## AgCu5 (space group Cmmm), (010) surface, 16.4 Å film
r2SCAN results
surface energy: 1.85 J/m^2

## (001) CsC2N5 surface (space group C2/c), 9.0 Å thin film
PBEsol results
surface energy: 0.06 J/m^2